compound, symmetry, case, functional, result
CsCoMn₂O₆, "P3̄1m, #162", temperature: 300, r2SCAN+U, r2SCAN+U BTE 4ph share of heat-carrying phonon scattering at room temperature 5.7 %; mean free path at which the normalized cumulative κph reaches 0.5 at room temperature in r²SCAN+U BTE calculations 45.0 nm
CuPdO₂, "Pmna, #53", temperature: 300, r2SCAN+U, r2SCAN+U BTE 4ph share of heat-carrying phonon scattering at room temperature 11.0 %; mean free path at which the normalized cumulative κph reaches 0.5 at room temperature in r²SCAN+U BTE calculations 177.2 nm; gain in phonon thermal conductivity at room temperature with a single isotope per element (r2SCAN with a Hubbard U) 6.4 %
NiSnO₃, "R3c, #161", temperature: 300, r2SCAN+U, r2SCAN+U BTE 4ph share of heat-carrying phonon scattering at room temperature 2.6 %; mean free path at which the normalized cumulative κph reaches 0.5 at room temperature in r²SCAN+U BTE calculations 139.8 nm
MoBO₃, "R3̄c, #167", temperature: 300, r2SCAN+U, r2SCAN+U BTE 4ph share of heat-carrying phonon scattering at room temperature 3.1 %; mean free path at which the normalized cumulative κph reaches 0.5 at room temperature in r²SCAN+U BTE calculations 94.6 nm
LuCu₆Ta₇O₂₂, "C2, #5", -, r2SCAN+U, r2SCAN+U BTE 4ph share of heat-carrying phonon scattering at room temperature 12.2 %
CuPtO₂, "Pmna, #53", temperature: 300, r2SCAN+U, r2SCAN+U BTE 4ph share of heat-carrying phonon scattering at room temperature 14.0 %; mean free path at which the normalized cumulative κph reaches 0.5 at room temperature in r²SCAN+U BTE calculations 198.0 nm; gain in phonon thermal conductivity at room temperature with a single isotope per element (r2SCAN with a Hubbard U) 2.3 %
Zn₃MnO₄, "I4̄2m, #121", temperature: 300, r2SCAN+U, r2SCAN+U BTE 4ph share of heat-carrying phonon scattering at room temperature 15.4 %; mean free path at which the normalized cumulative κph reaches 0.5 at room temperature in r²SCAN+U BTE calculations 106.3 nm; gain in phonon thermal conductivity at room temperature with a single isotope per element (r2SCAN with a Hubbard U) 6.9 %
CuO, Pbam, temperature: 300, r2SCAN+U, r2SCAN+U BTE 4ph share of heat-carrying phonon scattering at room temperature 4.9 %; mean free path at which the normalized cumulative κph reaches 0.5 at room temperature in r²SCAN+U BTE calculations 72.1 nm
FeSbO₄, "I4₁md, #109", temperature: 300, r2SCAN+U, r2SCAN+U BTE 4ph share of heat-carrying phonon scattering at room temperature 2.9 %; mean free path at which the normalized cumulative κph reaches 0.5 at room temperature in r²SCAN+U BTE calculations 74.9 nm
Zn₇NiO₈, "R3m, #160", temperature: 300, r2SCAN+U, r2SCAN+U BTE 4ph share of heat-carrying phonon scattering at room temperature 9.2 %; mean free path at which the normalized cumulative κph reaches 0.5 at room temperature in r²SCAN+U BTE calculations 4.9 nm; gain in phonon thermal conductivity at room temperature with a single isotope per element (r2SCAN with a Hubbard U) 3.0 %
Ag₂Ni₃Mn₃FePd(PO₄)₆, "C2, #5", temperature: 300, r2SCAN+U, r2SCAN+U BTE 4ph share of heat-carrying phonon scattering at room temperature 14.4 %; mean free path at which the normalized cumulative κph reaches 0.5 at room temperature in r²SCAN+U BTE calculations 6.0 nm
NiGe(BO₃)₂, "R3̄, #148", temperature: 300, r2SCAN+U, r2SCAN+U BTE 4ph share of heat-carrying phonon scattering at room temperature 3.1 %; mean free path at which the normalized cumulative κph reaches 0.5 at room temperature in r²SCAN+U BTE calculations 57.8 nm
ZnNiO₂, "R3̄m, #166", temperature: 300, r2SCAN+U, r2SCAN+U BTE 4ph share of heat-carrying phonon scattering at room temperature 10.5 %; mean free path at which the normalized cumulative κph reaches 0.5 at room temperature in r²SCAN+U BTE calculations 34.6 nm; gain in phonon thermal conductivity at room temperature with a single isotope per element (r2SCAN with a Hubbard U) 2.2 %
Pt₂TiO₆, "C2/m, #12", -, r2SCAN+U, r2SCAN+U BTE 4ph share of heat-carrying phonon scattering at room temperature 5.9 %
Mg₃VO₄, "Pm3̄m, #221", temperature: 300, r2SCAN+U, r2SCAN+U BTE 4ph share of heat-carrying phonon scattering at room temperature 7.8 %; mean free path at which the normalized cumulative κph reaches 0.5 at room temperature in r²SCAN+U BTE calculations 88.7 nm
LaCu₇O₁₂, "Im3̄, #204", -, r2SCAN+U, r2SCAN+U BTE 4ph share of heat-carrying phonon scattering at room temperature 3.0 %
Sr₄Cu₂O₇, "P2₁/c, #14", -, r2SCAN+U, r2SCAN+U BTE 4ph share of heat-carrying phonon scattering at room temperature 7.0 %
Mo2O3, R-3c, temperature: 300, r2SCAN+U, r2SCAN+U BTE 4ph share of heat-carrying phonon scattering at room temperature 2.1 %; mean free path at which the normalized cumulative κph reaches 0.5 at room temperature in r²SCAN+U BTE calculations 104.1 nm
MgMnO3, R-3, temperature: 300, r2SCAN+U, r2SCAN+U BTE 4ph share of heat-carrying phonon scattering at room temperature 4.0 %; mean free path at which the normalized cumulative κph reaches 0.5 at room temperature in r²SCAN+U BTE calculations 59.2 nm
BiNiO₃, "P1̄, #2", temperature: 300, r2SCAN+U, r2SCAN+U BTE 4ph share of heat-carrying phonon scattering at room temperature 5.9 %; mean free path at which the normalized cumulative κph reaches 0.5 at room temperature in r²SCAN+U BTE calculations 44.9 nm
delafossite CuScO₂, "R3̄m, #166", temperature: 300, r2SCAN+U, r2SCAN+U BTE 4ph share of heat-carrying phonon scattering at room temperature 17.1 %; mean free path at which the normalized cumulative κph reaches 0.5 at room temperature in r²SCAN+U BTE calculations 77.5 nm; gain in phonon thermal conductivity at room temperature with a single isotope per element (r2SCAN with a Hubbard U) 2.1 %
Pt2VO6, C2/m, "temperature: 300, grain: 50", r2SCAN+U, "r2SCAN+U BTE 4ph share of heat-carrying phonon scattering at room temperature 2.6 %; mean free path at which the normalized cumulative κph reaches 0.5 at room temperature in r²SCAN+U BTE calculations 197.7 nm; fraction of bulk lattice thermal conductivity retained at a grain size of 50 nm (300 K, r2SCAN+U) 26 %"
Cs2Ni2W3O12, P213, temperature: 300, r2SCAN+U, r2SCAN+U BTE 4ph share of heat-carrying phonon scattering at room temperature 27.0 %; mean free path at which the normalized cumulative κph reaches 0.5 at room temperature in r²SCAN+U BTE calculations 18.4 nm
MnV5Cl12, P-3m1, -, r2SCAN+U+rVV10, r2SCAN+U BTE 4ph share of heat-carrying phonon scattering at room temperature 7.0 %; mean free path at which the normalized cumulative κph reaches 0.5 at room temperature in r²SCAN+U BTE calculations 57.2 nm